oxidation of the Si–Si bond in the silicon cluster model SiH2F-SiH3 by HO2⁻ in aqueous solution, with 3 extra water molecules treated explicitly, 1 mol L⁻¹ etchant, oxidation via a multistep mechanism
functional: ωB97M-V/SMD//B3LYP-D4
remark: this method missed its lab check
gas-phase electronic part of the Gibbs energy barrier at 25 °C: 26.2 kJ/mol
continuum solvation part of the Gibbs energy barrier at 25 °C: 12.3 kJ/mol
zero-point part of the Gibbs energy barrier at 25 °C: -5.2 kJ/mol
thermal enthalpy part of the Gibbs energy barrier at 25 °C: -0.5 kJ/mol
entropic (-TΔS) part of the Gibbs energy barrier at 25 °C: 1.1 kJ/mol

amorphous form of InGaZnO4, O atom (bonded to 3 Ga and 1 Zn; 3.19 Å from the defect) at an O vacancy holding one H (charge -1; as H on metal; the missing O was bonded to 2 In and 1 Zn; nearest metals In at 2.0 Å, In at 2.1 Å, Zn at 2.4 Å, Ga at 2.8 Å and Ga at 2.9 Å)
functional: r2SCAN
remark: such values missed their lab check; a learned potential made the glass; metals trap two of the electrons, and in HSE06 such forms are almost never as stable as charge +1
quadrupole coupling C_Q of ¹⁷O: 3.40 MHz
field-gradient asymmetry η: 0.82

perovskite SrTiO3 with 1 La for Sr and 1 Al for Ti in 4 formula units, lowest arrangement found, (110) film at -2% biaxial strain, space group Pm
functional: r2SCAN+rVV10
remark: not checked against measurements; for one orientation of the dopants; its symmetry isn't settled
effective coordination number of La: 10.9
largest displacement of La from its ideal site: 0.07 Å
mean bond length of Ti: 1.930 Å
shortest bond of Ti: 1.888 Å
effective coordination number of Ti: 6
largest displacement of Ti from its ideal site: 0.03 Å

H2Se on the bare iridium (111) surface, molecularly adsorbed at 0.98 per nm²
functional: RPBE
remark: the same calculation in r2SCAN+rVV10 missed its lab check; at best metastable, as a reacted form is lower in r2SCAN+rVV10
adsorption energy (negative if bound): -0.55 eV

an extra Ru atom in organosilicate glass (SiCOH) with two methyl groups to three Si, charge +1, Fermi level at mid-gap, mean over cells' lowest sites
functional: r2SCAN
remark: not checked against measurements; the glass is a bond-switching model
solution energy (against bulk Ru): 4.92 eV
solution energy (against a free Ru atom): -1.35 eV

NiSi (space group Pnma), substitutional W on the Ni site
functional: r2SCAN + defect scattering theory
remark: not checked against measurements
residual resistivity in the dilute limit (averaged over directions): 23.7 μΩ cm per at.%
residual resistivity in the dilute limit (along a): 18.1 μΩ cm per at.%
residual resistivity in the dilute limit (along b): 25.6 μΩ cm per at.%
residual resistivity in the dilute limit (along c): 27.4 μΩ cm per at.%

the reaction H2O* + I* → HI* + OH* on Co/Si-terminated CoSi(100)
functional: RPBE//rev-vdW-DF2
activation barrier from the separately adsorbed reactants: 0.77 eV

strontium-doped HfO2 in the polar Pca2_1 phase, Sr on 3.12% of cation sites with compensating V_O on 1.56% of O sites, Hf31SrO63 SQS (one configuration), (001) film strained biaxially by -1%, collective polarization reversal with role reversal of polar and spacer layers
functional: PBEsol
remark: the same calculation in r2SCAN+rVV10 missed its lab check; real films switch at far lower fields
intrinsic coercive field from the path's steepest slope (forward): 14.8 MV/cm
intrinsic coercive field from the path's steepest slope (backward): 13.6 MV/cm